DFT results

crystal; symmetry; case; method; result
Mo3TeSSe4; Cm, monoclinic; -; rev-vdW-DF2; "hole mass (harmonic mean over directions) 1.081 m_e; energy of mixing from Mo3S2Se4 and Mo3Te2Se4 in the Cm structure 0.208 meV/atom"
K2PtTeSe; C2/m, monoclinic; -; r2SCAN; "hole mass (harmonic mean over directions) 1.343 m_e; energy of mixing from K2PtTe2 and K2PtSe2 in the Immm structure 16.58 meV/atom"
Cs2SnCl2I2; I4/mmm, tetragonal; -; PBEsol+D3; hole mass (harmonic mean over directions) 0.280 m_e
K3Ag2AuAs2; C2/m, monoclinic; -; PBEsol; "hole mass (harmonic mean over directions) 0.395 m_e; shear modulus (Hill average) 12.04 GPa; Young's modulus (Hill average) 31.48 GPa; highest zone-centre vibration of the computed cell 239.2 cm⁻¹; energy of mixing from K3Au3As2 and K3Ag3As2 in the R-3m structure -6.960 meV/atom; Poisson's ratio (Hill average) 0.307"
SbTeBr; P3m1, trigonal; 2D form, 2-layer slab; N12; hole mass (harmonic mean over directions) 0.891 m_e
ordered Ta1.5Nb0.5O3; P-1, triclinic; -; r2SCAN; "hole mass (harmonic mean over directions) 1.421 m_e; energy of mixing from Nb2O3 and Ta2O3 in the R-3 structure -18.38 meV/atom"
GaAlSb2; I-42d; -; r²SCAN+D4; hole mass (harmonic mean over directions) 0.138 m_e
MgZnSe2; Cmmm; -; WC; hole mass (harmonic mean over directions) 0.583 m_e